DFT results

formula  system  method  remark  shorter of the two reacting Si-O distances at the TS [Å]  reacting Si-O distance at the transition state (longer of two) [Å]  Mo–O distance between the reacting atoms in the transition state [Å]
amorphous SiO2 with 4.1×10¹⁴ OH/cm²  reaction O-[C5H10F3Si]* + MoO2Cl2 → O-MoOCl2(O[C5H10F3Si])* at a full inhibitor layer of (dimethylamino)dimethyl(3,3,3-trifluoropropyl)silane (bound by SiMe2(C2H4CF3)(NMe2) + H* → SiC5H10F3* + C2H7N; 2.1 per nm²), 1.45 nm² cell  r2SCAN+rVV10  an unconfirmed saddle; one patch of a glass that a learned potential made; the slab has a lower form  1.90  2.03  2.39
amorphous Al2O3 with 7.2×10¹⁴ OH/cm²  reaction O-[C10H23Si]* + MoO2Cl2 → O-MoOCl2(O[C10H23Si])* at a full inhibitor layer of (dimethylamino)dimethyl(octyl)silane (bound by SiMe2(nOct)(NMe2) + H* → SiC10H23* + C2H7N; 2.7 per nm²), less one molecule per cell,, 1.11 nm² cell  r2SCAN+rVV10  one patch of a glass that a learned potential made; the slab has a lower form  1.86  2.02  2.07